Calculated properties

| Compound | Case | Method | Remark | Result |
|---|---|---|---|---|
| near-interfacial V_O defect containing 2 added H atoms, a-Al₂O₃ on a-InGa₃Zn₂O₈ | 0.4 Å into the amorphous Al2O3 from interface 2 | r2SCAN | one site in one model; includes a wider rearrangement of the stack; a lower structure may be missing; the passivant doesn't stay bonded at the defect; an unsure charge correction; not checked against measurements | ΔE_pass relative to H₂ molecules, E_F at mid-gap of a-InGa₃Zn₂O₈ (negative = exothermic) -2.18 eV |
| amorphous InGaZnO₄ with 6.9 OH groups/nm² | O atom (bonded to C, and to Ga of the surface) of intact adsorbed acetic acid, coverage 0.86 per nm² | PBEsol ΔSCF on r²SCAN+rVV10 geometries | not checked against measurements; one small patch, and a learned potential made the glass; the surface is metastable, as it has a lower form | O 1s core-level shift with respect to C-bound O in gaseous AcOH -1.13 eV |
| surface reaction CO₂_ads → CO_ads + O_ads on Mo(110) with 10.7 × 10¹⁴ cm⁻² of preadsorbed O | 1.12 nm² cell | RPBE//rev-vdW-DF2 | not checked against measurements; the layer has a lower arrangement that the search missed | reaction energy with each species adsorbed separately -1.93 eV |
| Ru(cymene) adsorbed on Ru(10-11) | cymene: p-cymene | rev-vdW-DF2 | this method missed its lab check | formation energy referenced to solid Ru and gas-phase CH₄ and H₂ 6.75 eV |
| amorphous indium gallium zinc oxide with an atomic ratio of In:Ga:Zn = 4:2:3 | O atom (bonded to 1 In, 1 Ga and 1 Zn; 2.80 Å from the defect) at interstitial H (charge -1; as H on metal; nearest metals Zn at 1.7 Å, In at 2.0 Å, Ga at 2.5 Å, Zn at 3.0 Å and In at 3.1 Å) | HSE06 on r²SCAN geometries | such values missed their lab check; a learned potential made the glass; usually not the lowest form at this charge; includes a lasting rearrangement of the glass | NQCC C_Q for ¹⁷O 4.07 MHz |
| excess Ir atom in non-crystalline HfO₂ | charge 0, mean over cells' lowest sites | DD-PBE0 on r²SCAN geometries | not checked against measurements; a learned potential made the glass; the glass settled further in some cells | solution energy (atomic Ir reference) -2.89 eV |
| reaction TaCl₂Br(g) + e⁻ → TaCl₂(g) + Br⁻(g) | - | PBE0-D3(BJ)//ωB97X-D3(BJ) | not checked against measurements; a ground state's spin is unsure | minimum energy thermochemically required for the reaction at 0 K 0.80 eV |
| an isolated pair of neutral N and In atoms | lowest electronic state found, positive if the In end is positive | scalar-relativistic r²SCAN | - | dipole at 1.6 Å internuclear separation 2.05 D; dipole at 1.8 Å internuclear separation 2.57 D; dipole at 2 Å internuclear separation 3.03 D |
| surface reaction Ti(CH₃)Cl₃(ads) + SiCl₃(ads) → Ti(CH₃)Cl₂(ads) + SiCl₄(ads) on Si-terminated C54 TiSi₂(111) | - | harmonic transition-state theory on optB88-vdW//rev-vdW-DF2 | the same calculation in rev-vdW-DF2 missed its lab check on barriers; only an estimate, as no saddle converged | log10 of the forward rate constant in s⁻¹ at 200 °C, per site at unit coverages -1.8; log10 of the forward rate constant in s⁻¹ at 300 °C, per site at unit coverages 0.6; log10 of the forward rate constant in s⁻¹ at 400 °C, per site at unit coverages 2.4 |
| SrRuO₃/t-PbZr₀.₅Ti₀.₅O₃ (P4mm)/SrRuO₃ (001) junction with RuO₂-terminated electrodes at zero bias (short circuit) | 17 cation planes thick, ending in PbO, ordered alloy, cubic perovskite SrRuO3 strained to fit the film, abrupt single-domain model, planes counted from the interface that the polarization points away from | r²SCAN+rVV10 | not checked against measurements | avg. cation Bader charge, cation plane no. 1 1.44 e; avg. cation Bader charge, cation plane no. 2 2.46 e; avg. cation Bader charge, cation plane no. 3 1.40 e; avg. cation Bader charge, cation plane no. 4 2.46 e; avg. cation Bader charge, cation plane no. 5 1.40 e; avg. cation Bader charge, cation plane no. 6 2.46 e |
| first transition state in the aqueous oxidation of the Si-Si bond of Si(OSiH3)2(SiH3)-SiH3 (a cluster model of silicon under its native oxide) by H2O2 | 3 further explicit waters, etchant at 1 mol/L, multistep oxidation; at this point: Si-O forms and H transfer | ωB97M-V/SMD//B3LYP-D4 | - | Si-Si Wiberg bond order (bond to the leaving group) 0.91; intrinsic atomic orbital (IAO) charge on the Si center 1.04 e; IAO partial charge of the leaving silicon atom 0.33 e; WBI(Si–O, forming) 0.36 |
| unsupported (110) nanosheet comprising 6 cationic layers of t-HfO₂ (P42/nmc) | indexed on a 3.6 × 3.6 × 5.2 Å cell, with 2 × (O replaced by NH) on each face per 26 Å² cell | LDA on r²SCAN+rVV10 geometries | not checked against measurements; it may have no barrier to the lower form; sensitive to the arrangement of H; only metastable | size of the vacuum-level shift from one face to the other 0.00 eV |